TaWIr6 [P4/mmm], neutral Ta-on-Ir antisite (site 1 of 2), 32-atom cell, from the pure elements
functional: r2SCAN+SOC
remark: doubtful: it includes the strain energy of another functional's geometry
defect formation energy: 0.2 eV